We ran PBEsol+D3 on a two-dimensional (2D) nanosheet of ordered AlSe0.5S0.5 [R3m] (1 layer) and found that its ionization energy is 5.99 eV.